Calculated properties

AuSn2Te (space group R3m) by r²SCAN+rVV10 → V/N 26.3 Å3/atom
ScTi2AlN (space group P4/mmm) by r2SCAN meta-GGA (remark: metallic, and in good metals electrons carry most of the heat) → B/G ratio 2.15, v_l 7.74 km/s, S-wave velocity V_S 4.14 km/s, mean sound velocity v_m 4.63 km/s, Debye temperature θ_D 560 K, amorphous limit of the lattice thermal conductivity 1.5 W/m-K
TiGeSe4 (space group Cmc21) by r²SCAN+rVV10 → pressure coefficient of the band gap dE_g/dP -47.0 meV/GPa, calculated band gap volume deformation potential 1.30 eV, calculated hydrostatic deformation potential of the lowest direct gap (dE/d ln V) 1.53 eV, bulk modulus (K) 27.7 GPa
CaPuF6 (space group R-3m) by r²SCAN+U → convex hull distance ΔE_hull 70 meV atom⁻¹, ρ 3.85 g/cm³